tetragonal Rh-Zn-Ga compound Rh2ZnGa (#123) | r²SCAN | electron occupation of the 4d subshell per rhodium atom 8.6 | occupied Rh 4d band center relative to the Fermi level -2.40 eV | electron occupation of the 3d subshell per zinc atom 10 | occupied Zn 3d band center relative to the Fermi level -6.98 eV | electron occupation of the 4s subshell per gallium atom 1.0 | occupied Ga 4s band center relative to the Fermi level -7.56 eV
monoclinic La-Y-Ga compound La2YGa2 (#12) | r²SCAN | La 5d contribution to N(E_F) in states per eV per La atom 0.76 | La 4f contribution to N(E_F) in states per eV per La atom 0.066 | Y 4d contribution to N(E_F) in states per eV per Y atom 0.58 | Ga 4s contribution to N(E_F) in states per eV per Ga atom 0.023 | Ga 4p contribution to N(E_F) in states per eV per Ga atom 0.38
NASICON-type KHf2(PO4)3 | r²SCAN | pressure derivative of the band gap 33.3 meV/GPa | computed bandgap volume deformation potential α_V -4.36 eV | computed rate of change of the minimum vertical gap with the natural logarithm of volume -4.35 eV | bulk modulus 131 GPa
monoclinic Tl2Mn(SeO4)2·6H2O (#14) | HSE | computed smallest direct gap 4.37 eV | computed E_g^SOC 4.22 eV